Simulation summary

According to HISS, CdLi₂Co₆Si₃ [Cmmm, No. 65] (cell parameters taken from Co₆Zn₂CdSi₃) has a computed Eg of 0.00 eV.
According to PBEsol, Cd₃HgSTe₃ [R3m, No. 160] (cell parameters taken from HgZn₃STe₃) has a computed Eg of 0.00 eV.
At the ωB97X level, GaCuMg₂Se₄ [Ama2, No. 40] shows a computed Eg of 5.60 eV.
According to HSE06, MgSn2As2 [Cmc21] (-1% uniaxial strain along [100]) has a computed Eg of 0.00 eV.
At the r2SCAN-L level, GaNaCl₃Br [Cm, No. 8] (-3.6% [010] uniaxial strain, lateral dimensions fixed) shows a computed Eg of 4.21 eV.
According to HSE06, ZrBaAs₂ [P6₃/mmc, No. 194] ((101̄0) biaxial strain, ε = +1%) has a computed Eg of 0.00 eV.
According to DD-RSH-CAM, C₆H₂B₂Cl₂O₄ [P1̄, No. 2] (at 6 gigapascals) has a computed Eg of 5.22 eV.
According to MS2, SnCd₃S₂Se₂ [Pmm2, No. 25] has a computed Eg of 0.00 eV.
According to TM, Mo2VSi2 [P4/mbm] (+1.2% biaxial strain in the (001) plane) has a computed Eg of 0.00 eV.
Experimentally, unstrained NbO2 (I41/a) has a band gap of 0.88 eV. At the DSH level, alpha-niobium(IV) oxide (+1% biaxial strain parallel to (001), zero out-of-plane strain) shows a computed Eg of 1.54 eV.
According to GW (G₀W₀@r2SCAN), H₄Pb₂CuO₄I₂ [P4mm, No. 99] has a computed Eg of 3.00 eV.
According to LDA, cubic perovskite potassium manganese trichloride (at 2 gigapascals) has a computed Eg of 2.02 eV.
According to vdW-DF-cx, Ag₃Ir₂Sc₃ [P6̄2m, No. 189] has a computed Eg of 0.00 eV.
According to HSE06, NaCrTe2 [P-3m1] has a computed Eg of 0.62 eV.
At the HSE06 level, Zn₂HgMgS₃Se [Cm, No. 8] shows a computed Eg of 2.12 eV.
According to PBEsol, NbV₂TiO₈ [P2/m, No. 10] (at 2.5 gigapascals) has a computed Eg of 0.00 eV.